Calculated properties

[optB88-vdW] ordered In₀.₂Ga₀.₈As (Cm, No. 8), Sb dopant on an As site (Sb_As) (site 2 of 5), 1 in 15 (remark: doubtful: it includes the strain energy of another functional's geometry): substitution energy = 0.68 eV
[r2SCAN+D3(BJ)] ZrPdSn (F-43m), P substituting for Sn, 1 in 8: substitution energy = 0.58 eV
[GGA-PBE] NiCoSi4 (R-3m), Au substituting for Ni, 1 in 4: substitution energy = 2.18 eV
[PET-OMat-S (machine-learned potential)] CdZn3O4 (Pm), Mg substituting for Zn (site 1 of 3), 1 in 12: substitution energy = -2.40 eV
[WC] PbGa₄Si (R3m, No. 160), Cd dopant on a Pb site (Cd_Pb), 1 in 4 (remark: doubtful: it includes the strain energy of another functional's geometry): substitution energy = -0.02 eV
[AM05] SnZrTe (P4/nmm, No. 129), Pb dopant on a Zr site (Pb_Zr), 1 in 8 (remark: doubtful: it includes the strain energy of another functional's geometry): substitution energy = 2.41 eV
[PET-OMat-S (machine-learned potential)] Zn₂HgBeTe₄ (Pmm2, No. 25), As dopant on a Te site (As_Te) (next to 2 Be and 2 Hg), 1 in 16: substitution energy = 0.61 eV
[PET-OMAD-S (machine-learned potential)] Ge3Si4 (Imm2), As substituting for Si (site 6 of 8), 1 in 16: substitution energy = 0.49 eV
[PET-OMAD-S (machine-learned potential)] Zn₂CdO₃ (P3m1, No. 156), In dopant on a Cd site (In_Cd), 1 in 4: substitution energy = -0.77 eV
[PET-MAD-S 1.6 (machine-learned potential)] ordered Sn₀.₁₂₅Si₀.₈₇₅ (Amm2, No. 38), Al dopant on a Sn site (Al_Sn), 1 in 4: substitution energy = -0.04 eV
[GGA-PBE] ordered Ga₀.₅Al₀.₅B₂N₃ (Cm, No. 8), Pb dopant on an Al site (Pb_Al), 1 in 6: substitution energy = 9.94 eV
[LDA] Ge2InSbTe5 (P3m1), As substituting for Te (site 3 of 5), 1 in 20 (remark: doubtful: it includes the strain energy of another functional's geometry): substitution energy = 0.48 eV
[r2SCAN+rVV10] tungsten ditelluride (WTe₂), Sb dopant on a W site (Sb_W) in a sheet, 1 in 12 (remark: doubtful: it includes the strain energy of another functional's geometry): substitution energy = 2.83 eV
[GGA-PBE] CdPbTe₂ (R-3m, No. 166), Sb dopant on a Pb site (Sb_Pb), 1 in 7 (remark: doubtful): substitution energy = 0.70 eV
[r²SCAN] GaBP₂ (R3m, No. 160), Sn dopant on a Ga site (Sn_Ga), 1 in 7 (remark: doubtful: it includes the strain energy of another functional's geometry): substitution energy = 2.47 eV
[r²SCAN] magnesium indium sulfide (MgIn₂S₄) (I4₁/amd, No. 141), Na dopant on a Mg site (Na_Mg), 1 in 4: substitution energy = 2.38 eV
[LDA] C54 TiSi2 (Fddd), W substituting for Ti, 1 in 12 (remark: doubtful: it includes the strain energy of another functional's geometry): substitution energy = 0.60 eV
[LDA] AlGaInAs₃ (P3m1, No. 156), Si dopant on an In site (Si_In), 1 in 4 (remark: doubtful): substitution energy = 0.80 eV
[r²SCAN] SRO (SrRuO₃) (Imma, No. 74), F dopant on an O site (F_O) (5-fold site), 1 in 18: substitution energy = -0.74 eV
[GGA-PBE] ZrHfAl₄C₅ (Cm, No. 8), N dopant on a C site (N_C) (site 5 of 5), 1 in 15 (remark: doubtful): substitution energy = -1.74 eV
[optB88-vdW] Ir₇Sc₄Si₆ (Im-3m, No. 229), Ti dopant on a Sc site (Ti_Sc), 1 in 8 (remark: doubtful: it includes the strain energy of another functional's geometry): substitution energy = 0.91 eV
[GGA-PBE] ordered Ga₀.₇₅Al₀.₂₅N (P3m1, No. 156), Mg dopant on an Al site (Mg_Al), 1 in 4 (remark: doubtful: it includes the strain energy of another functional's geometry): substitution energy = 2.90 eV
[PW91] ordered Sn₀.₂₅Ge₀.₆₂₅Si₀.₁₂₅ (P3m1, No. 156), Sb dopant on a Sn site (Sb_Sn) (next to 1 Ge and 3 Si), 1 in 8 (remark: doubtful): substitution energy = 0.32 eV
[LDA] Sc₂Ge₂Te₅ (P-3m1, No. 164), S dopant on a Te site (S_Te) (next to 6 Ge), 1 in 20 (remark: doubtful: the reference from which the result counts may be unsound): substitution energy = -0.33 eV